Q: What does r²SCAN+rVV10 give for the molybdenum diselenide (0001)/rhombohedral alumina(0001) interface?
A: The work of separation W_sep is 0.48 J/m^2, the shortest nearest-neighbor distance across the interface is 2.80 Å and the interface dipole is -0.38 eV.